{"formula": "adsorbate-free Au(111)", "case": "etch step CH3Cl(g) → CH3 (on 1 Au) + Cl (on 3 Au) (CH3Cl breaking its C-Cl bond), 1.16 nm² supercell", "xc": "r²SCAN+rVV10", "r(Cl-C) at the TS, bond broken [Å]": 2.43, "lower bound on the magnitude of the transition-state imaginary frequency [1/cm]": 529}